Computed values

## YSb3Se6 (P21/c)
r2SCANh results
formation energy: -0.8 eV atom⁻¹

## BeNaP (P-6m2), temperature: 300
r2SCAN+rVV10 results
r2SCAN-BTE phonon thermal conductivity at 300 K, maximised over all directions: 18.81 W m-1 K-1
isotopically pure average lattice thermal conductivity at 300 K (r2SCAN, BTE): 14.61 W m-1 K-1
four-phonon scattering fraction for heat-carrying modes at 300 K from the Boltzmann transport equation with r2SCAN: 27.0 %
κ-weighted median phonon MFP (r2SCAN, BTE, 300 K): 18.9 nm
lattice contribution to the thermal conductivity along a at 300 K (Boltzmann transport, r2SCAN functional): 18.81 W m-1 K-1
b-axis lattice thermal conductivity at 300 K from the Boltzmann transport equation with r2SCAN: 18.81 W m-1 K-1